Relaxed structures from a DFT study of interstitial H in amorphous In-Si oxide (In:Si = 5:1)

They can include metastable forms and reference structures, such as a clean host or a free molecule. Learned potentials proposed many of the starting structures, and made any amorphous part.

A periodic cell (HIn50O95Si10, charge -1), relaxed in HSE06:
156
Lattice="12.6622 0 0 0 12.6622 0 0 0 12.6622" pbc="T T T"
O 0.412 2.773 0.023
O 7.898 6.267 0.015
O 8.123 2.339 0.099
Si 11.446 2.546 0.143
O 0.089 5.32 0.095
O 1.694 9.88 0.246
O 11.063 0.978 0.342
O 9.337 8.402 0.291
O 5.083 9.356 0.313
O 4.878 12.062 0.344
O 1.234 0.043 0.498
O 11.58 10.7 0.566
O 5.697 2.517 0.739
O 9.025 11.796 0.704
In 6.937 11.258 0.783
In 3.966 3.906 0.934
O 5.561 5.3 0.881
O 3.066 1.969 1.022
In 3.461 10.613 1.019
Si 7.167 2.134 1.413
O 10.965 6.602 1.438
In 0.075 9.081 1.369
O 11.117 3.371 1.526
O 2.338 5.106 1.466
Si 2.575 6.726 1.474
O 6.89 0.58 1.783
In 8.788 7.184 1.847
In 4.685 0.851 1.931
In 0.508 4.187 1.88
In 10.8 12.257 1.879
O 1.185 7.39 1.982
H 10.967 5.845 2.05
In 5.39 8.428 2.332
In 1.504 0.903 2.355
O 6.755 10.101 2.439
O 7.607 3.208 2.517
O 3.738 7.023 2.587
O 6.861 6.972 2.69
O 3.117 12.245 2.707
In 6.371 4.954 2.838
O 3.726 9.671 2.804
O 4.512 4.14 2.947
O 12.344 0.25 3.102
O 9.498 1.274 3.1
O 9.259 5.365 3.135
O 1.441 2.813 3.23
In 9.751 3.378 3.189
O 12.134 9.064 3.288
O 9.646 11.446 3.435
O 12.385 5.156 3.562
O 9.291 8.023 3.724
O 5.019 1.619 3.795
In 0.182 7.158 3.992
Si 9 0.138 4.14
In 10.407 9.622 4.391
In 6.975 10.474 4.424
In 3.659 3.107 4.469
In 3.464 10.844 4.452
O 7.455 12.566 4.506
In 2.808 7.131 4.634
O 5.66 8.807 4.596
O 7.14 4.871 4.778
O 11.032 2.899 4.932
In 8.609 6.427 4.881
In 0.512 3.77 4.986
In 11.796 0.543 5.077
O 2.455 4.608 5.296
O 11.685 11.074 5.395
O 5.222 11.378 5.448
In 5.731 0.851 5.537
O 2.558 9.197 5.537
O 8.661 10.078 5.548
O 1.915 11.887 5.532
O 9.76 0.368 5.593
O 0.82 1.607 5.675
O 4.595 6.719 5.716
O 11.724 8.116 5.697
O 3.45 1.428 5.879
Si 5.657 7.933 5.944
In 0.662 10.019 5.903
O 7.233 2.509 6.08
O 5.011 3.83 6.085
Si 6.623 4.041 6.075
Si 2.076 0.691 6.24
O 10.133 6.025 6.312
O 7.207 7.484 6.252
In 10.661 3.355 6.931
Si 10.896 7.33 6.893
O 12.593 4.222 6.963
In 3.683 5.179 7.021
In 9.334 11.377 6.967
O 7.16 4.924 7.271
O 5.204 8.802 7.264
O 6.087 0.359 7.527
O 2.377 6.802 7.452
O 9.899 8.445 7.522
In 5.414 11.019 7.644
O 1.804 0.643 7.851
O 11.644 1.647 7.865
In 3.006 8.755 7.9
O 0.905 9.721 7.915
In 7.637 1.817 8.033
In 7.905 8.445 7.963
O 7.607 10.503 8.019
O 3.398 10.791 8.082
O 10.986 11.053 8.139
O 2.416 3.906 8.203
O 11.912 7.133 8.167
In 0.786 5.722 8.338
In 0.767 2.527 8.415
O 8.882 0.233 8.454
O 9.344 3.231 8.462
O 4.676 5.213 9.032
In 11.656 9.271 9.011
In 1.694 11.508 9.049
In 10.986 0.179 9.17
In 6.86 4.97 9.24
O 6.362 2.865 9.266
O 12.364 4.27 9.6
In 3.806 3.292 9.663
O 8.73 5.708 9.731
O 7.264 8.042 9.83
O 5.642 10.836 9.832
In 7.812 11.477 9.876
In 10.286 4.399 10.083
O 3.521 8.375 10.054
O 0.136 12.556 10.153
O 1.781 2.519 10.284
O 1.579 6.291 10.282
O 10.092 9.046 10.353
O 0.56 9.832 10.406
In 3.736 6.321 10.659
O 9.814 11.984 10.739
O 4.389 1.714 10.893
O 2.729 12.056 10.867
In 4.79 12.334 10.896
In 5.759 8.983 11.019
O 7.068 0.428 11.051
In 8.951 7.361 11.064
In 1.117 4.367 11.217
In 6.395 2.404 11.32
O 6.517 4.486 11.281
In 1.665 8.309 11.299
O 10.666 6.084 11.428
O 10.568 2.848 11.467
O 3.326 4.37 11.514
O 5.591 6.87 11.457
O 7.527 10.288 11.648
In 2.221 1.276 11.838
In 0.42 11.367 11.862
In 9.164 0.765 12.037
In 9.755 10.191 12.097
Si 6.435 5.758 12.289
O 12.378 7.92 12.306
Si 11.676 6.495 12.59
O 2.905 7.198 12.622
